Simulation summary

crystal	symmetry	system	functional	remark	result
triclinic Bi6 Cd1 O20 P4	P-1, No. 2	(001) surface plane, against: InP	HSE06, as a correction to r2SCAN	about 1.3 eV more on a face of like energy	ionisation energy calculated with HSE06 6.57 eV; EA (HSE06) 1.69 eV
MnSbF9	P-3	(0001) surface	HSE06, as a correction to r2SCAN+rVV10	about 0.6 eV less on a face of like energy	ionisation energy calculated with HSE06 11.80 eV; depth of the HSE06 conduction band edge below the vacuum level at the most stable surface 6.95 eV
monoclinic Cl1 Nd4 O8 P1 Si2	P21/m, No. 11	(110) surface plane	HSE06, as a correction to r2SCAN	4f levels left out	ionisation energy calculated with HSE06 4.69 eV; EA (HSE06) 1.67 eV
monoclinic Ag2 Al2 S3 Se1	C2, No. 5	(001) surface plane	HSE06, as a correction to r2SCAN+rVV10	from the mean of two faces 0.4 eV apart	ionisation energy calculated with HSE06 6.63 eV; EA (HSE06) 3.68 eV
monoclinic Cs3 Li2 Mg1 P1 S1 Se1	P21/m, No. 11	(001) surface plane	HSE06, as a correction to r2SCAN+rVV10	-	ionisation energy calculated with HSE06 1.83 eV; depth of the HSE06 conduction band edge below the vacuum level at the most stable surface -0.65 eV
SrSeO3	P21/m	(001) surface	HSE06, as a correction to r2SCAN+rVV10	about 0.5 eV more on a face of like energy	ionisation energy calculated with HSE06 6.37 eV; EA (HSE06) 1.26 eV
rhombohedral yttrium orthoaluminate	R-3c, No. 167	(11-20) surface plane, against: GaAs	HSE06, as a correction to r2SCAN	about 0.8 eV less on a face of like energy	ionisation energy calculated with HSE06 7.70 eV; EA (HSE06) 0.94 eV
rhombohedral Bi4 Ca3 Cr2 O19	R-3, No. 148	(0001) surface plane	HSE06, as a correction to r2SCAN+rVV10	from the mean of two faces 2.3 eV apart	ionisation energy calculated with HSE06 8.25 eV; depth of the HSE06 conduction band edge below the vacuum level at the most stable surface 5.43 eV